First-principles data

1. low-cristobalite SiO2(101) (single-silanol coverage: 4.9 nm⁻²), band of the O-H stretch of hydrogen-bonded OH bonded to Si (one mode per cell) at the reacting site before the step Y-O-H* + HfCl4 → Y-O-HfCl3* + HCl (earlier: YCp3 binds at O-H and loses Cp as CpH, then H2O replaces the grafted group's Cp with OH, releasing CpH (twice)), 1.6 nm² surface cell: r²SCAN+rVV10 (remark: not checked against measurements; one OH had gained or lost an atom beforehand, which the equation doesn't show; noisy force constants) infrared band strength per cell for out-of-plane polarisation 130 km/mol